DFT results

With PBEsol, we obtain for monoclinic TaSn₂Se₆ [C2/m] a D(E) averaged from about 0.2 eV below to about 0.2 eV above EF of 0.215 states/eV per atom.

With vdW-DF-cx, we obtain for monoclinic vanadium ditelluride (under biaxial strain of +2% in the (010) plane) a D(E) averaged from about 0.2 eV below to about 0.2 eV above EF of 0.646 states/eV per atom.